First-principles data

Within PET-MAD-S 1.6 (machine-learned potential), ordered Fr2KI1.5Cl1.5 (P-3m1, no. 164) is found to have a volume of 46.7 Å^3/atom. The neutral Va(Mo) defect in Ta3Mo (Fm-3m, no. 225) (periodic cell with 32 atoms) was studied in DFT (PBEsol), where its density of states within about 0.4 eV of the Fermi energy equals 1.074 states/eV per atom. La substituting for Ba in BaSrGeO4 (P21/m) (25% La) was studied in r²SCAN+D3(BJ)-ATM (remark: doubtful: the cells may differ in a second way, such as a distortion that only some of them made, so their differences needn't come from the stated change), where its calculated largest energy gap near the Fermi level equals 4.297 eV. Within DFT (PBEsol), an atomically thin sheet of manganese disulfide is found to have an electron affinity χ of 5.71 eV. The Ag(W) defect in WPt2 (Immm, no. 71) (site fraction 1/9) was studied in HSE06 hybrid DFT (remark: doubtful), where its substitutional energy equals 1.88 eV. Within HSE06 hybrid DFT, MnPd10 (C2/m) is found to have a density of states within about 0.4 eV of the Fermi energy of 0.573 states/eV per atom, a spin polarisation in the vicinity of the Fermi level of -61.20 % and a largest on-site spin moment of 4.427 Bohr magnetons. Within PBEsol+DMFT, the Rh(Co) defect (site 1 of 2) in Co2NiCuAl4 (Pmm2, no. 25) (site fraction 1/8) is found to have a largest screened d-shell local moment in the paramagnetic phase of 0.174 Bohr magnetons and an instantaneous d-shell moment (maximum over sites) of 1.339 Bohr magnetons. Within v2-sregTM, the neutral C(i) defect in Ge2SiC (Pm, no. 6) (periodic cell with 24 atoms) is found to have a density of states within about 0.4 eV of the Fermi energy of 0.121 states/eV per atom. Within r2SCAN meta-GGA, MnVSb2O8 (Cmmm, no. 65) is found to have an a of 6.441 Å, a lattice constant b of 6.547 Å, a c-axis length of 6.274 Å, a ρ of 5.993 g/cc, a mean nearest-neighbor separation of 1.966 Å and a shortest nearest-neighbor distance of 1.948 Å. Within r2SCAN meta-GGA, Y2Nb2C3 (C2/m, no. 12) is found to have a shortest nearest-neighbor distance of 2.143 Å. The neutral Va(Al) defect (site 2 of 2) in CaAg6Al6 (C2/m, no. 12) (periodic cell with 26 atoms) was studied in HSE06 hybrid DFT, where its density of states within about 0.4 eV of the Fermi energy equals 0.262 states/eV per atom. ordered MnCoSi0.5Ge0.5 (P-6m2, no. 187) was studied in DFT (PBEsol), where its formation energy per atom equals -0.33 eV per atom. Within DFT (PBEsol), Ga5AsNSb3 (Cm, no. 8) is found to have a density of states within about 0.4 eV of the Fermi energy of 0.114 states/eV per atom. Within PET-OMat-S (machine-learned potential), a (10-11)-oriented surface of ScCo6Ge4Si2 (P6/mmm, no. 191) (film 11.2 angstroms in thickness) is found to have a surface energy of 1.62 J/m². Within SevenNet-l3i5+D3(BJ) (machine-learned potential), Ca4BiSb3Se8F4 (I4mm, no. 107) is found to have a Hill-averaged shear modulus GH of 19.50 GPa, an aggregate Young's modulus Y (VRH) of 52.63 GPa, a highest Gamma-point phonon wavenumber of the calculated cell of 328.8 cm-1, a mixing enthalpy with respect to P4/nmm CaBiSe2F and P4/nmm CaSbSe2F of 1.529 meV atom⁻¹, an isotropic Poisson ratio (VRH) of 0.349 and a polycrystalline longitudinal elastic wave velocity vl of 3.975 km s⁻¹. A (1 1 0)-oriented surface of YZr2Ga (Cmcm, no. 63) (film 4.2 angstroms in thickness) was studied in r²SCAN+SOC, where its surface energy equals 1.59 J/m².